1. Ga$_2$NiZr$_6$ (space group P$\bar{6}$2m): HSE V/N 19.9 Å3/atom
2. TaTi$_2$W$_3$ (space group P4/mmm): TPSS V/N 16.2 Å3/atom
3. AuCMnSc$_2$ (space group P4/mmm), 4 GPa: GGA-PBEsol (remark: not the ground state) net magnetization 0.00 μ_B/atom
4. Ni$_5$V (space group P$\bar{6}$2m): r²SCAN V/N 10.7 Å3/atom